amorphous HfO2 at zero adsorbate coverage, etch step *HfF + HF(g) → *HfF-F + H (on 1 O), where F is shared with Hf (HF splitting its H-F bond; once the site has reacted with 1 HF), cell area 1.19 nm²; HSE06-D3(BJ)//r²SCAN+rVV10 (remark: not checked against measurements; one patch of a glass that a learned potential made); E_a from the adsorbed state: 0.43 eV; energy of the transition state relative to the isolated reactants: -0.09 eV; E_b,rev: 0.28 eV
SiO2(101) surface (α-cristobalite) bearing 4.9 OH/nm² as single silanols, reaction O-Cu(acac)* + HCOOH → O-Cu(O2CH)* + Hacac (co-reactant's ligand exchange; following O-H* + Cu(acac)2 → O-Cu(acac)* + Hacac; the grafted Cu is bonded to one O of the surface), surface supercell of 1.63 nm²; rev-vdW-DF2//r²SCAN+rVV10 (remark: r2SCAN+rVV10 missed its lab check on barriers; a higher saddle may lie on the way); E_a from the adsorbed state: 1.11 eV; apparent activation energy (TS relative to the separated reactants): 0.22 eV; E_a,rev (from adsorbed products): 0.16 eV; overall energy barrier including desorption (largest rise from any state to a later one): 1.82 eV
clean Ge(001)-(2×1) surface, reaction H2S(g) → SH* + H* (dissociative adsorption) at neighbouring atoms of two dimers in one row (bare Ge and bare Ge), surface supercell of 2.56 nm²; HSE06-D3(BJ)//r²SCAN+rVV10 (remark: r2SCAN+rVV10 missed its lab check on barriers); E_a from the adsorbed state: 0.33 eV; apparent activation energy (TS relative to the separated reactants): -0.51 eV; energy barrier of the reverse step: 0.98 eV
hydrogen-terminated silicon (110) with one Si-H bond per top-layer atom, etch step (*Si)(*SiH)SiF2 + HF(g) + HF(g) → (*Si)SiF3 + *SiH2 + HF(g) (HF breaking the Si-Si chain bond, with a second HF as the proton's relay; once the site has reacted with 1 HF), in-plane cell area of 1.25 nm²; rev-vdW-DF2//r²SCAN+rVV10 (remark: r2SCAN+rVV10 missed its lab check on barriers; a lower path may exist; other bonds change too); E_a (from the adsorbed state): 1.47 eV; E(TS) − E(separated reactants): 0.82 eV; E_a,rev (from adsorbed products): 1.69 eV
Ni(111) with 4.8×10¹⁴ cm⁻² Br adsorbed on the terrace, etch step *NiBr + *Br → NiBr2(g) (the Ni is an adatom, and takes Br from the terrace), cell area 0.83 nm²; r²SCAN+rVV10 (remark: not checked against measurements; another form of the site takes a further ligand with no barrier); barrier height: 0.10 eV; reverse activation barrier relative to the adsorbed products: 0.52 eV
clean AlN(0001)-2×2 with Al adatoms, reaction B(C2H5)3(g) → B(C2H5)2* + C2H5* (dissociative adsorption; B(C2H5)2 goes to the Al adatom and C2H5 to the Al rest atom) at an adatom and the nearest rest atom (bare Al and bare Al), 1.00 nm² cell; rev-vdW-DF2//r²SCAN+rVV10 (remark: r2SCAN+rVV10 missed its lab check on barriers); activation energy E_a measured from the adsorbed state: 0.71 eV; ΔE‡ relative to separated reactants: -0.58 eV; E_a (reverse): 0.43 eV; largest energy rise from any state to any later state along the reaction coordinate: 0.71 eV
Si3N4 (amorphous, surface NH2: 4.3 nm⁻², surface NH: 4.3 nm⁻²), etch step (*N)3Si(NH2) + HCl(g) → (*N)3SiCl + NH3(g) (HCl replacing NH2), scission of the 1.73 Å bond at the Si with starting Si-N bonds of 1.73, 1.73, 1.79 and 1.79 Å, in-plane cell area 1.16 nm²; HSE06-D3(BJ)//r²SCAN+rVV10 (remark: r2SCAN+rVV10 missed its lab check on barriers; a higher saddle may lie on the way; a proton is already shared or passed in the adsorbed state; its edge-sharing tetrahedra may be unusually reactive; one patch of a glass that a learned potential made; one site of one small amorphous model; the saddle covers only a later part of the step; the surface is metastable, as it has a lower form); E_a (from the adsorbed state): 1.23 eV
bare surface of noncrystalline Al2O3, etch step *OH + *OH → *O + H2O(g) (H2O forming from OH and a neighbouring OH; once the site has reacted with 2 HCl), reactive O starting with H, Al, Al, Al neighbours at 0.97, 1.85, 1.88, 2.40 Å, losing its 0.97 Å bond, 1.11 nm² simulation cell; r²SCAN+rVV10 (remark: not checked against measurements; one patch of a glass that a learned potential made; the initial surface may have a lower form); reaction barrier height: 1.48 eV; E_a,rev (from adsorbed products): 0.23 eV
4H-SiC(0001), with one H on each top Si atom, etch step (*C)3Si• + CF4(g) → (*C)3SiF + CF3(g) (the dangling bond taking F from CF4), 0.98 nm² cell; rev-vdW-DF2//r²SCAN+rVV10 (remark: r2SCAN+rVV10 missed its lab check on barriers; on the hexagonally stacked one of this polytype's two terraces; semilocal DFT tends to lower or remove radicals' barriers); E_a (from the adsorbed state): 0.86 eV; E(TS) − E(separated reactants): 0.73 eV; E_a,rev (from adsorbed products): 1.88 eV
NH2/H-terminated GaN(10-10) (one NH2 per surface Ga, one H per surface N), etch step *Ga + *NH2 + HF(g) + NH3(g) → *Ga-F + NH3(g) + NH3(g) (HF turning NH2 into NH3, with NH3 as the proton's relay), in-plane cell area of 0.99 nm²; rev-vdW-DF2//r²SCAN+rVV10 (remark: not checked against measurements; a barrierless path may exist; a higher saddle may lie on the way; the saddle covers only a later part of the step); activation energy relative to an intermediate: 0.47 eV; E(TS) − E(separated reactants): -1.00 eV; overall energy barrier (largest increase from any state to a subsequent one, including desorption): 0.57 eV
Si0.5Ge0.5(100)-(2×1):F (one F per dimer atom), etch step F2(g) → F (on a further Ge) + F (on the site's neighbour Si and a further Ge), with the surface's Si-Ge parted (the first reaction of F2 near the Si-Si back bond of (*Si)2SiF2; once the site has reacted with 1 F2), near the site: one Si that starts bonded to Si at 2.33, Ge at 2.39, Ge at 2.39 and Ge at 2.40 Å, 1.22 nm² cell; rev-vdW-DF2//r²SCAN+rVV10 (remark: r2SCAN+rVV10 missed its lab check on barriers; another bond may react more easily; one random arrangement of the alloy); E_a (from the adsorbed state): 0.05 eV; E(TS) − E(separated reactants): -0.09 eV; E_a (reverse): 4.71 eV; ΔE‡_overall (maximum of E_j − E_i with state j after state i): 0.05 eV
a-Ta2O5 surface, OH coverage 4.7 nm⁻², reaction O-H* + O-Zr(NMe2)3* → (O)2Zr(NMe2)2* + HNMe2 (later ligand exchange; following O-H* + Zr(NMe2)4 → O-Zr(NMe2)3* + HNMe2; the grafted Zr is bonded to two O and one OH of the surface), surface supercell of 1.27 nm²; HSE06-D3(BJ)//r²SCAN+rVV10 (remark: r2SCAN+rVV10 missed its lab check on barriers; one patch of a glass that a learned potential made; the proton has already passed before the step; the saddle may be that of another motion; the starting fragment isn't quite the equation's); E_a (relative to the path's starting point): 0.47 eV; E_a,rev (from adsorbed products): 0.14 eV; overall energy barrier including desorption (largest rise from any state to a later one): 1.05 eV
GaAs(100)(2×2) whose outermost As dimers each bear a single H, etch step *Ga + *AsH + HF(g) + NH3(g) → *Ga-F + *AsH-H + NH3(g) (HF splitting its H-F bond over Ga and AsH, with NH3 as the proton's relay), cell area 1.28 nm²; RPBE//r²SCAN+rVV10 (remark: not checked against measurements; a higher saddle may lie on the way; a lower path may exist; the saddle covers only a later part of the step); E_a from the adsorbed state: 0.84 eV; energy of the transition state relative to the isolated reactants: 0.52 eV